Computed values

M08-SO gives FrN₂Nb (space group #227) a computed minimum direct energy gap of 4.729 eV.
MN12-SX gives Cd₂S₂SeZn (space group #44) a computed minimum direct energy gap of 2.008 eV.
HSE predicts that SrPtWO6 (space group P312) has a computed minimum direct energy gap of 3.477 eV.
WC gives BeHg₃S₄ (space group #215) a computed minimum direct energy gap of 0.499 eV.